When Zn2MnCd3O6 (Cm, #8) is calculated with DFT-PBE, the density is 5.812 g/cm³, the mean distance to the nearest neighbour is 2.061 Å, the lattice constant a is 12.74 Å, the lattice constant b is 3.455 Å, the lattice constant c is 8.296 Å and the β of the conventional cell is 104.4 °.